DFT results

* gas-phase electron-impact dissociative ionization e + SiF₄(NH₃) → SiF₃(NH₃)⁺ + F + 2e: PBE0-D3(BJ)//ωB97X-D3(BJ) (remark: not checked against measurements) thermochemical onset at 0 K 12.19 eV
* alpha-Al2O3 [R-3c], P on O's site: HSE (remark: not checked against measurements) lowest stable charge state -1 e
* beta-gallium(III) oxide, Hᵢ–V_{O} complex, O site surrounded by 3 Ga atoms averaging 1.91 Å away, m_tot(q = +3) = 0 μB, m_tot(q = +2) = 1 μB, q = +3 not in its ground-state configuration: HISS (remark: it has rearranged away from the named sites; one charge is never the lowest (negative U); the pair isn't bound at some charges; one vibration describes it poorly; from an extrapolated curve; such barriers missed their lab check, and real ones can be far lower) E_b,n (classical, CC diagram, q = +3 before capture) 0.05 eV, Marcus barrier for electron capture in charge state +3 0.01 eV
* an isolated pair of neutral Al and Br atoms, lowest electronic state found, relative to the separate atoms: scalar-relativistic Hartree-Fock (remark: not checked against measurements) pair interaction energy at an interatomic distance of 1.8 Å -0.454 eV, pair interaction energy at an interatomic distance of 2 Å -2.663 eV